hexagonal La6PdSb2 [P-62m] by r2SCAN+rVV10 -> plasma frequency ωp 1.67 eV, root-mean-square Fermi velocity 2.18 ×10⁵ m/s, figure of merit ρ0λ 41.6 ×10⁻¹⁶ Ω m², plasma frequency along the direction where it is lowest 1.48 eV, largest intraband plasma frequency 1.99 eV, ρλ along the most favorable axis 31.1 ×10⁻¹⁶ Ω m²
orthorhombic ScNiSn3 [Cmmm] by r²SCAN -> plasma frequency ωp 3.52 eV, root-mean-square Fermi velocity 5.76 ×10⁵ m/s, figure of merit ρ0λ 24.8 ×10⁻¹⁶ Ω m², plasma frequency along the direction where it is lowest 1.83 eV, largest intraband plasma frequency 4.13 eV, ρλ along the most favorable axis 17.9 ×10⁻¹⁶ Ω m²
cubic YScAuZn [F-43m] by r²SCAN -> plasma frequency ωp 4.79 eV, root-mean-square Fermi velocity 5.37 ×10⁵ m/s, figure of merit ρ0λ 12.0 ×10⁻¹⁶ Ω m²
monoclinic Y2V4Si3C3 [C2/c] by r²SCAN -> plasma frequency ωp 2.41 eV, root-mean-square Fermi velocity 2.24 ×10⁵ m/s, figure of merit ρ0λ 20.2 ×10⁻¹⁶ Ω m², plasma frequency along the direction where it is lowest 1.71 eV, largest intraband plasma frequency 2.73 eV, ρλ along the most favorable axis 16.2 ×10⁻¹⁶ Ω m²
cubic Sr3Pd4In4 [I-43m] by r²SCAN -> plasma frequency ωp 2.79 eV, root-mean-square Fermi velocity 5.37 ×10⁵ m/s, figure of merit ρ0λ 35.6 ×10⁻¹⁶ Ω m²
cubic Zr3Pt [Pm-3n] by r²SCAN -> plasma frequency ωp 3.88 eV, root-mean-square Fermi velocity 3.07 ×10⁵ m/s, figure of merit ρ0λ 11.0 ×10⁻¹⁶ Ω m²
Rh4Zn3Ge [R-3m] by r²SCAN -> plasma frequency ωp 5.56 eV, root-mean-square Fermi velocity 7.55 ×10⁵ m/s, figure of merit ρ0λ 12.6 ×10⁻¹⁶ Ω m², plasma frequency along the direction where it is lowest 5.12 eV, largest intraband plasma frequency 5.77 eV, ρλ along the most favorable axis 12.0 ×10⁻¹⁶ Ω m²
tetragonal Ti2CuZn [P4/mmm] by r²SCAN -> plasma frequency ωp 5.26 eV, root-mean-square Fermi velocity 4.77 ×10⁵ m/s, figure of merit ρ0λ 8.95 ×10⁻¹⁶ Ω m², plasma frequency along the direction where it is lowest 4.99 eV, largest intraband plasma frequency 5.39 eV, ρλ along the most favorable axis 8.32 ×10⁻¹⁶ Ω m²
tetragonal HoTi2Ga4 [I4/mmm] by r²SCAN -> plasma frequency ωp 2.73 eV, root-mean-square Fermi velocity 3.12 ×10⁵ m/s, figure of merit ρ0λ 22.2 ×10⁻¹⁶ Ω m², plasma frequency along the direction where it is lowest 2.58 eV, largest intraband plasma frequency 2.99 eV, ρλ along the most favorable axis 19.7 ×10⁻¹⁶ Ω m²
monoclinic BaLa4Mn5O15 [C2/m] by r2SCAN+U -> plasma frequency ωp 3.10 eV, root-mean-square Fermi velocity 7.51 ×10⁵ m/s, figure of merit ρ0λ 39.8 ×10⁻¹⁶ Ω m², plasma frequency along the direction where it is lowest 2.91 eV, largest intraband plasma frequency 3.19 eV, ρλ along the most favorable axis 37.9 ×10⁻¹⁶ Ω m²
rhombohedral AgMnTe3 [R-3] by r2SCAN+rVV10 -> plasma frequency ωp 3.04 eV, root-mean-square Fermi velocity 4.24 ×10⁵ m/s, figure of merit ρ0λ 24.5 ×10⁻¹⁶ Ω m², plasma frequency along the direction where it is lowest 2.86 eV, largest intraband plasma frequency 3.37 eV, ρλ along the most favorable axis 21.0 ×10⁻¹⁶ Ω m²
tetragonal TiFeAs [P4/nmm] by r²SCAN -> plasma frequency ωp 1.32 eV, root-mean-square Fermi velocity 2.07 ×10⁵ m/s, figure of merit ρ0λ 62.3 ×10⁻¹⁶ Ω m², plasma frequency along the direction where it is lowest 1.01 eV, largest intraband plasma frequency 1.45 eV, ρλ along the most favorable axis 54.4 ×10⁻¹⁶ Ω m²
orthorhombic MgAu3Zn4 [Immm] by r²SCAN -> plasma frequency ωp 8.25 eV, root-mean-square Fermi velocity 13.4 ×10⁵ m/s, figure of merit ρ0λ 9.94 ×10⁻¹⁶ Ω m², plasma frequency along the direction where it is lowest 8.02 eV, largest intraband plasma frequency 8.57 eV, ρλ along the most favorable axis 9.48 ×10⁻¹⁶ Ω m²
orthorhombic Zr5Mn [Cmmm] by r²SCAN -> plasma frequency ωp 3.48 eV, root-mean-square Fermi velocity 4.06 ×10⁵ m/s, figure of merit ρ0λ 17.6 ×10⁻¹⁶ Ω m², plasma frequency along the direction where it is lowest 3.01 eV, largest intraband plasma frequency 3.98 eV, ρλ along the most favorable axis 13.7 ×10⁻¹⁶ Ω m²
orthorhombic YCoRu [Imma] by r²SCAN -> plasma frequency ωp 3.73 eV, root-mean-square Fermi velocity 4.00 ×10⁵ m/s, figure of merit ρ0λ 15.2 ×10⁻¹⁶ Ω m², plasma frequency along the direction where it is lowest 3.08 eV, largest intraband plasma frequency 4.18 eV, ρλ along the most favorable axis 12.4 ×10⁻¹⁶ Ω m²
rhombohedral Co3AuSi6 [R-3m] by r²SCAN -> plasma frequency ωp 5.31 eV, root-mean-square Fermi velocity 6.10 ×10⁵ m/s, figure of merit ρ0λ 11.2 ×10⁻¹⁶ Ω m², plasma frequency along the direction where it is lowest 2.50 eV, largest intraband plasma frequency 6.25 eV, ρλ along the most favorable axis 8.05 ×10⁻¹⁶ Ω m²